Calculated properties

The (001) surface of rutile HfO2 (space group P42/mnm) (11.2 Å film) was studied in DFT-PBE, where its E_vac − E_CBM equals 2.00 eV. Experimentally, HfO2 (phase not stated) has an electron affinity of 2.5 eV.
A (110)-oriented surface of ordered Sn0.5Ge0.5Se0.5Te0.5 (space group P4mm) (slab thickness = 8.9 Å) was studied in DFT-PBEsol, where its E_vac − E_CBM equals 4.03 eV.
Within DFT-PBEsol, a sheet of SnPtS2TeSe is found to have an E_vac − E_CBM of 4.67 eV.
Within DFT (r2SCAN), the (11-20) surface of AlBN2 (space group P3m1) (8.6 Å film) is found to have an E_vac − E_CBM of 2.12 eV.
A (010)-oriented surface of ordered Mg0.5Hg0.25Zn0.25O (space group Amm2) (slab thickness = 15.9 Å) was studied in DFT-PBE, where its E_vac − E_CBM equals 5.09 eV.
A (11-20)-oriented surface of ordered ZnSe0.5Te0.5 (space group P3m1) (slab thickness = 6.2 Å) was studied in DFT-PBEsol, where its E_vac − E_CBM equals 3.52 eV.
Within DFT (LDA), a (11-20)-oriented surface of ordered Cd0.5Zn0.5Te (space group R3m) (slab thickness = 8.9 Å) is found to have an E_vac − E_CBM of 3.89 eV.
A sheet of MoTe2 was studied in DFT-PBE, where its E_vac − E_CBM equals 3.72 eV.